{"compound": "two-atom system of uncharged Fe and Au in free space", "system": "pair potential normalized to the Coulomb repulsion of the bare nuclei, lowest electronic state obtained", "method": "scalar-relativistic r2SCAN", "remark": "not checked against measurements", "screening function (1.4 Å apart)": 0.00119, "screening function (1.5 Å apart)": 0.000783, "screening function (1.6 Å apart)": 0.000469, "screening function (1.8 Å apart)": 9.07e-05, "screening function (2 Å apart)": -9.45e-05, "screening function (2.2 Å apart)": -0.000177}
{"compound": "two-atom system of uncharged Hf and Ir in free space", "system": "pair potential normalized to the Coulomb repulsion of the bare nuclei, lowest electronic state obtained", "method": "scalar-relativistic r2SCAN", "remark": "not checked against measurements", "screening function (1 Å apart)": 0.00339}
{"compound": "an isolated pair of neutral He and Ca atoms", "system": "lowest electronic state found, the interaction energy over the bare nuclei's repulsion", "method": "scalar-relativistic r2SCAN", "remark": "not checked against measurements", "screening function (3.25 Å apart)": 0.000664, "screening function (3.5 Å apart)": 0.000470, "screening function (3.75 Å apart)": 0.000324}
{"compound": "two-atom system of uncharged O and Cl in free space", "system": "pair potential normalized to the Coulomb repulsion of the bare nuclei, lowest electronic state obtained", "method": "scalar-relativistic r2SCAN", "remark": "not checked against measurements", "screening function (0.35 Å apart)": 0.162, "screening function (0.4 Å apart)": 0.133, "screening function (0.45 Å apart)": 0.111, "screening function (0.5 Å apart)": 0.0950, "screening function (0.6 Å apart)": 0.0688, "screening function (0.7 Å apart)": 0.0452}
{"compound": "two-atom system of uncharged Na and Se in free space", "system": "pair potential normalized to the Coulomb repulsion of the bare nuclei, lowest electronic state obtained", "method": "scalar-relativistic r2SCAN", "remark": "not checked against measurements", "screening function (1.8 Å apart)": 0.000467, "screening function (2 Å apart)": -0.000219, "screening function (2.2 Å apart)": -0.000738}
{"compound": "two-atom system of uncharged Ni and La in free space", "system": "pair potential normalized to the Coulomb repulsion of the bare nuclei, lowest electronic state obtained", "method": "scalar-relativistic r2SCAN", "remark": "not checked against measurements", "screening function (0.3 Å apart)": 0.123, "screening function (0.35 Å apart)": 0.0967, "screening function (0.4 Å apart)": 0.0772, "screening function (0.45 Å apart)": 0.0609, "screening function (0.5 Å apart)": 0.0482, "screening function (0.6 Å apart)": 0.0316}
{"compound": "two-atom system of uncharged Ni and W in free space", "system": "pair potential normalized to the Coulomb repulsion of the bare nuclei, lowest electronic state obtained", "method": "scalar-relativistic r2SCAN", "remark": "not checked against measurements; lacks spin-orbit coupling, which matters here", "screening function (1.6 Å apart)": 0.000207, "screening function (1.8 Å apart)": -2.56e-05, "screening function (2 Å apart)": -0.000120}
{"compound": "two-atom system of uncharged Si and Nb in free space", "system": "pair potential normalized to the Coulomb repulsion of the bare nuclei, lowest electronic state obtained", "method": "scalar-relativistic r2SCAN", "remark": "not checked against measurements", "screening function (0.2 Å apart)": 0.255, "screening function (0.25 Å apart)": 0.196, "screening function (0.3 Å apart)": 0.153, "screening function (0.35 Å apart)": 0.123, "screening function (0.4 Å apart)": 0.102, "screening function (0.45 Å apart)": 0.0836}